According to rev-vdW-DF2//r2SCAN+rVV10, the reaction MoO2Cl2 → MoO2Cl* + Cl* at a full inhibitor layer of bis(dimethylamino)dimethylsilane (bound by SiMe2(NMe2)2 + H* → SiC4H12N* + C2H7N; 1.7 per nm²) on OH-terminated amorphous HfO2 (6.7 OH nm⁻²) (1.19 nm² cell) (remark: not checked against measurements; in the adsorbed product the ligand only bridges to the surface; one patch of a glass that a learned potential made) has a reaction energy (from the separated reactants to the adsorbed products) of -1.21 eV.